{"formula": "gaseous PbCl3⁻", "case": "singlet, anion of: lead trichloride", "xc": "ωB97X-D3(BJ)", "Pb–Cl distance (center to ligand) [Å]": 2.548, "Cl-Pb-Cl bond angle (min.) [degrees]": 98, "maximum Cl–Pb–Cl valence angle [degrees]": 99}
{"formula": "gaseous PbCl3", "xc": "PBE0-D3(BJ)", "central-atom-to-ligand Pb-Cl distance [Å]": 2.444, "central Pb atomic charge from intrinsic atomic orbitals [e]": 0.96, "atoms-in-molecules (AIM) charge of the central Pb atom [e]": 1.38}